{"formula": "CuRh₄Ca₂As₃", "sg": "P-4m2", "xc": "r2SCAN", "reflectance (450 nm) [%]": 53, "reflectance (550 nm) [%]": 50, "reflectance (633 nm) [%]": 53, "reflectance (650 nm) [%]": 54}
{"formula": "ScCl", "sg": "R-3m", "xc": "r2SCAN+rVV10", "reflectance (450 nm) [%]": 25, "reflectance (550 nm) [%]": 34, "reflectance (633 nm) [%]": 31, "reflectance (650 nm) [%]": 31}